DFT results

O3V2 (P-1, no. 2) | hybrid DFT (HSE06) | computed minimum direct band gap: 2.46 eV [experiment: O3V2 (monoclinic, C2/c): optical gap = 0.66 eV (low-temperature insulating phase)]
CsBaUO4 (I4mm) | r2SCAN+U | magnitude of the spin contribution to the uranium magnetic moment in the presence of SOC: 0.81 μ_B
C6H4Cl2CuN2S (P2_1/m, no. 11) | r2SCAN+rVV10 shifted to the HSE06 gap | refractive index along a* (λ = 589 nm): 1.81 | b-axis refractive index at 589 nm: 2.14 | refractive index n in the crystallographic c direction at λ = 589 nm: 2.32
ordered FeCoNiGa0.5Al0.5 (P-4m2, no. 115) | DFT (r2SCAN) | Ga quadrupolar asymmetry parameter ηQ: 0.00 | magnitude of the Ga quadrupole coupling constant: 0.769 MHz | highest Ga NQR frequency: 0.384 MHz | EFG tensor eigenvalue Vzz for Al: -0.06 ×10²¹ V/m² | Al quadrupolar asymmetry parameter ηQ: 0.00 | magnitude of the Al quadrupole coupling constant: 0.200 MHz
Ge2In3IrY3 (P-62m, no. 189) | DFT (r2SCAN) | volume per atom: 22 Å^3/atom
CoTaTe2 (P2_1/c, no. 14) | r2SCAN+rVV10 | d ln μ/d ln V of the magnetic moment μ: 1.42 | bulk modulus under hydrostatic loading: 32.8 GPa
Ta5Mo3 (P2/m) | DFT (r2SCAN) | shear modulus: 73.8 GPa | elastic modulus: 200 GPa | Poisson ratio: 0.35 | volumetric mass density: 14.6 g/cm^3 | bulk modulus under hydrostatic loading: 228 GPa | universal anisotropy: 0.66
Nb6RhW (I4/mmm, no. 139) | DFT (r2SCAN) | real dielectric function ε1(633 nm): -9.3 | dielectric loss factor ε″ at 633 nm wavelength: 29
La4PtAsS2 (P2/m) | r2SCAN+rVV10 | La 5d PDOS per atom integrated over occupied states: 2.0 | band center ε_5d − EF of occupied La states: -2.85 eV | La 4f PDOS per atom integrated over occupied states: 0.2 | band center ε_4f − EF of occupied La states: -2.62 eV | Pt 5d PDOS per atom integrated over occupied states: 8.9 | band center ε_5d − EF of occupied Pt states: -3.52 eV
Ba2O6TeZn (R-3m, no. 166) | DFT (r2SCAN) | valence-band separation Ev1 − Ev2: 0.00 eV
SrCu2(BO3)2 (I4/mcm) | hybrid DFT (HSE06) | max. abs. magnetic moment per Cu atom (within atomic spheres): 0.73 μ_B
GaMnS7Sm3 (P6_3, no. 173) | hybrid DFT (HSE06) (remark: 4f levels left out) | computed minimum direct band gap: 2.93 eV
Br7ClMn3 (P3m1, no. 156) | r2SCAN+U+rVV10 | on-site magnetic moment m_Mn: 4.25 μ_B | on-site magnetic moment m_Cl: 0.10 μ_B
CuHfIr (Cmcm, no. 63) | DFT (r2SCAN) | absorptive part of the interband relative permittivity at 0.5 eV: 95 | absorptive part of the interband relative permittivity at 0.75 eV: 48 | absorptive part of the interband relative permittivity at 1 eV: 32 | absorptive part of the interband relative permittivity at 1.25 eV: 20 | absorptive part of the interband relative permittivity at 1.5 eV: 21 | absorptive part of the interband relative permittivity at 2 eV: 19
Ag6NiF12 (R-3) | r2SCAN+U | on-site magnetic moment m_Ag: 0.40 μ_B | on-site magnetic moment m_Ni: -1.62 μ_B
CaCl6Rb2V (Fm-3m, no. 225) | r2SCAN+U+rVV10 | EFG tensor eigenvalue Vzz for Cl: 6.42 ×10²¹ V/m² | Cl quadrupolar asymmetry parameter ηQ: 0.00 | magnitude of the Cl quadrupole coupling constant: 12.7 MHz | highest Cl NQR frequency: 6.34 MHz